* Co4HfZrSi4 (P4/mmm): PET-OMat-S (machine-learned potential) C44 103.8 GPa, Poisson's ratio (Voigt–Reuss–Hill average) 0.267